We ran HSE06 on Ag on Si's site next to interstitial H in diamond cubic Si (Fd-3m) (charge 0, spin 1, about C3v symmetry, nucleus: Si with 4 Si at 2.33 to 2.36 Å, 2.33 Å from the atom with the most spin, mean of 6 alike) (remark: not fully relaxed; the isotropic part lacks core polarization) and found that its principal ²⁹Si hyperfine value (smallest in size) is 0.46 MHz, its principal ²⁹Si hyperfine value (middle in size) is 0.73 MHz and its principal ²⁹Si hyperfine value (largest in size) is -3.92 MHz.